Computed values

Within HSE06, the (001) face of ordered Ba0.75Sr0.25 (space group Cmcm, No. 63) (6.8 Å thin film) is found to have a theoretical energy band gap of 0.00 eV. Within r²SCAN, the (10-10) face of Ti3In3Al2 (space group P-62m, No. 189) (12.8 Å thin film) is found to have a work function Φ of 3.93 eV. The (10-10) face of LISe (LiInSe2) (space group R-3m, No. 166) (6.7 Å thin film) was studied in PBEsol, where its electron affinity χ equals 4.53 eV. The (100) face of HfNi2Cu (space group I4/mmm, No. 139) (7.5 Å thin film) was studied in r²SCAN, where its N(E) within ~0.2 eV of E_F equals 0.835 states/eV per atom. Ti substituting for Mo (site 1 of 2) in α-nickel(II) molybdate (substitution level 1/4) was studied in PBEsol, where its net μ_spin per cell equals 6 μ_B and its maximum local spin moment equals 1.485 μ_B. Within AM05, Sc substituting for Nb in rhombohedral potassium niobium oxide (substitution level 1/7) is found to have a maximum local spin moment of 0.118 μ_B. A neutral Ge vacancy (next to 4 Sn) in Sn2SiGe3 (space group I-4m2, No. 119) (30-site supercell) was studied in r²SCAN, where its N(E) within ~0.4 eV of E_F equals 0.141 states/eV per atom. La3Y6In9Bi2Te16 (space group P1, No. 1) (middle impurity pair) was studied in PBEsol (remark: doubtful), where its defect–defect interaction energy (negative if attractive) equals 0.168 eV. The (11-20) face of ordered Sr0.5Ca0.5AuZn (space group P-3m1, No. 164) (9.0 Å thin film) was studied in LDA, where its N(E) within ~0.2 eV of E_F equals 0.503 states/eV per atom. Within LDA, ZnGeO3 (space group Pnma) is found to have a theoretical largest gap near E_F of 1.938 eV and a theoretical gap between the highest occupied and lowest unoccupied levels of 1.938 eV. Within PET-OMAD-S+D3(BJ) (machine-learned potential), Ag2CuPS4 (space group I-4, No. 82) is found to have a second-order elastic constant C44 of 11.64 GPa, a polycrystalline Poisson's ratio ν (Hill average) of 0.421, a polycrystalline P-wave velocity of 4.504 km s⁻¹, a polycrystalline transverse sound velocity of 1.660 km s⁻¹ and an elastic Debye temperature θ_D of 211.9 K. Within PBEsol, a neutral S vacancy (site 2 of 6) in MgCd4HgS6 (space group Cm, No. 8) (36-atom cell, μ_i = μ_i(pure element)) is found to have an E_form of 2.90 eV. Ag substituting for Zn (next to 4 Nb and 8 Zn) in ZrNbZn6 (space group P4/mmm) (1 in 24) was studied in vdW-DF-cx, where its N(E) within ~0.4 eV of E_F equals 0.582 states/eV per atom. Within r²SCAN, CuFeCoGe2 (space group Pmma, No. 51) is found to have a formation energy from the elements of 0.04 eV per atom. Within HSEsol, a neutral C interstitial defect in Y4Zn3Al (space group Pmmm, No. 47) (32-site supercell) is found to have a N(E) within ~0.4 eV of E_F of 0.586 states/eV per atom. Sb substituting for Te (next to 3 Cd and 1 Zn) in Cd5ZnTe6 (space group I222, No. 23) (substitution level 1/12) was studied in r²SCAN (remark: doubtful: it includes the strain energy of another functional's geometry), where its substitutional energy equals 1.53 eV. A neutral N interstitial defect in Sr2Cu4GeAs3 (space group P-4m2, No. 115) (30-atom cell, μ_i = μ_i(pure element)) was studied in r²SCAN, where its E_form equals 0.92 eV. The (110) face of TiV2Mo (space group F-43m, No. 216) (6.5 Å thin film) was studied in LDA (remark: doubtful: it includes the strain energy of another functional's geometry), where its specific surface energy equals 2.67 J/m². Within HSE06, the (100) face of AlSiP3 (space group Pnma, No. 62) (11.7 Å thin film) is found to have an average nearest-neighbor distance of 2.241 Å, a geometric slab thickness excluding atomic radii of 10.69 Å and a shortest nearest-neighbor distance of 2.165 Å. RbKTlFeO4 (space group I-4, No. 82) was studied in rSCAN (remark: not the ground state), where its theoretical energy band gap equals 0.60 eV. A neutral Ti vacancy (site 3 of 4) in Ti8ZnSb2 (space group P-1, No. 2) (33-site supercell) was studied in HSE06 (remark: doubtful: the average over energy may be far from the value at the Fermi level itself, and can even change the other way), where its N(E) within ~0.4 eV of E_F equals 0.737 states/eV per atom. Within PBEsol, ScTaN2 (space group P63/mmc, No. 194) is found to have a theoretical energy band gap of 0.00 eV. Within HSE06, YbNbO4 (space group I41/amd) is found to have a second-order elastic constant C44 of 13.83 GPa, a polycrystalline Poisson's ratio ν (Hill average) of 0.391, a polycrystalline P-wave velocity of 5.418 km s⁻¹, a polycrystalline transverse sound velocity of 2.296 km s⁻¹ and an elastic Debye temperature θ_D of 321.5 K. The (001) face of BaMgS2 (space group Pnma, No. 62) (20.7 Å thin film) was studied in HSE06, where its ionization potential (IP) equals 6.39 eV. ZrV2 (space group P63/mmc) was studied in HSE06, where its theoretical energy band gap equals 0.00 eV. Measurements on ZrV2 (Fd-3m) find a band gap of 0 eV (a metal, no gap). SnSi8C (space group P1) was studied in HSE06, where its theoretical gap between the highest occupied and lowest unoccupied levels equals 0.041 eV. Zr substituting for Ta (next to 8 Ta) in Ta8Pt (space group Fmmm, No. 69) (substitution level 1/32) was studied in PET-OMat-S (machine-learned potential), where its substitutional energy equals 0.46 eV. Within PBEsol, the (110) surface of Cr2Rh3Zn (space group P4/mmm) (4.2 Å film) is found to have a N(E) within ~0.2 eV of E_F of 1.288 states/eV per atom, a spin polarization ratio near the Fermi energy of 47.08 % and a maximum local spin moment of 2.209 μ_B. Within SevenNet-0 (machine-learned potential), a neutral Rh vacancy (next to 7 Ga, 6 Rh and 1 Sc) in ScRh6Ga5 (space group C2/m, No. 12) (36-atom cell, μ_i = μ_i(pure element)) is found to have an E_form of 1.33 eV. Ge substituting for Ga (site 1 of 2) in InGaAlP3 (space group Pm, No. 6) (substitution level 1/4) was studied in MACE-MPA-0 (machine-learned potential), where its substitutional energy equals 1.30 eV. The (001) surface of LaRuSn (space group C2/m) (5.0 Å film) was studied in BLYP, where its work function Φ equals 1.90 eV. Neutral In on the Sn site in Cu4In3Sn (space group Pmm2, No. 25) (32-atom cell, μ_i = μ_i(pure element)) was studied in SevenNet-0 (machine-learned potential), where its E_form equals -0.01 eV.